DFT results

Calculations on the (0001) surface of ilmenite-type manganese metastannate with r2SCAN+U yield an ionization energy of 5.01 eV.
With r2SCAN+U+rVV10, we obtain for the (110) surface of monoclinic NiGeO3 (space group C2/c) an ionization energy of 7.01 eV.
With r2SCAN meta-GGA, we obtain for the (001) surface of alpha-magnesium silver antimonide an ionization energy of 4.42 eV.
Calculations on the (001) surface of tetragonal SrCuF4 (space group I4/mcm) with r2SCAN+U+rVV10 yield an ionization energy of 7.92 eV.
Calculations on the (100) surface of Ni4Nb2O9 (space group Pbcn) with r2SCAN+rVV10 yield an ionization energy of 5.64 eV.
With r2SCAN+D4, we obtain for the (20-1) surface of monoclinic Bi2AsS2 (space group C2/m) an ionization energy of 4.24 eV.
With r2SCAN meta-GGA, we obtain for the (010) surface of orthorhombic K3InP2 (space group Ibam) an ionization energy of 2.30 eV.
Calculations on the (0001) surface of trigonal Sr5Nb4O15 (space group P-3m1) with r2SCAN+rVV10 yield an ionization energy of 5.41 eV.
With r2SCAN meta-GGA, we obtain for the (010) surface of orthorhombic Pd3Se4 (space group Cmcm) an ionization energy of 5.38 eV.
Calculations on the (001) surface of tetragonal NbVO5 (space group P4/nmm) with r2SCAN meta-GGA yield an ionization energy of 8.96 eV.
With r2SCAN+rVV10, we obtain for the (101) surface of monoclinic Bi4O3(BO3)2 (space group P21/c) an ionization energy of 4.98 eV.
Calculations on the (110) surface of schafarzikite-type zinc antimonite with r2SCAN meta-GGA yield an ionization energy of 6.35 eV.
With r2SCAN meta-GGA, we obtain for the (001) surface of tetragonal LiCu2TaSe4 (space group P-42m) an ionization energy of 3.79 eV.
Calculations on the (001) surface of tetragonal Hg3BeS4 (space group I-42m) with r2SCAN meta-GGA yield an ionization energy of 5.78 eV.
With r2SCAN meta-GGA, we obtain for the (11-2) surface of monoclinic Sr5Ge2N6 (space group C2/c) an ionization energy of 2.95 eV.
Calculations on the (001) surface of orthorhombic Mo2TeSe3 (space group Cmce) with r2SCAN+D4 yield an ionization energy of 5.21 eV.
Calculations on the (001) surface of monoclinic lithium carbonate with r2SCAN meta-GGA yield an ionization energy of 6.39 eV.
With r2SCAN+rVV10, we obtain for the (100) surface of Bi2SeS2 (space group Pnma) an ionization energy of 5.62 eV.
With r2SCAN meta-GGA, we obtain for the (010) surface of monoclinic CuZn2GaS4 (space group Cm) an ionization energy of 5.29 eV.
With r2SCAN+rVV10, we obtain for the (010) surface of orthorhombic K2SiAs2 (space group Ibam) an ionization energy of 2.70 eV.
With r2SCAN+rVV10, we obtain for the (011) surface of monoclinic NaSbBr4 (space group P2/c) an ionization energy of 6.48 eV.
With r2SCAN+D4, we obtain for the (001) surface of orthorhombic ErSeI (space group Pmmn) (remark: 4f levels left out) an ionization energy of 6.54 eV.
With r2SCAN meta-GGA, we obtain for the (100) surface of grossite (calcium dialuminate) an ionization energy of 7.29 eV.
With r2SCAN meta-GGA, we obtain for the (0001) surface of hexagonal LiTaO2 (space group P63/mmc) an ionization energy of 1.60 eV.
Calculations on the (100) surface of monoclinic GeSbSe (space group C2/m) with r2SCAN+D4 yield an ionization energy of 4.76 eV.
Calculations on the (010) surface of monoclinic calcium tungstate (space group P2/c) with r2SCAN+U yield an ionization energy of 7.68 eV.
Calculations on the (111) surface of antifluorite beryllium carbide with r2SCAN meta-GGA yield an ionization energy of 3.49 eV.
With r2SCAN meta-GGA, we obtain for the (010) surface of monoclinic zinc molybdate (space group P2/c) an ionization energy of 7.42 eV.
Calculations on the (10-2) surface of monoclinic LaGeSe3 (space group P21/c) with r2SCAN meta-GGA yield an ionization energy of 5.36 eV.
Calculations on the (001) surface of tetragonal NaMgP (space group P4/nmm) with r2SCAN meta-GGA yield an ionization energy of 3.04 eV.
With r2SCAN meta-GGA, we obtain for the (-113) surface of Sr4SnN4 (space group P-1) an ionization energy of 2.58 eV.
With r2SCAN+rVV10, we obtain for the (100) surface of monoclinic BaC2O2N4·3H2O (space group P21/c) an ionization energy of 6.25 eV.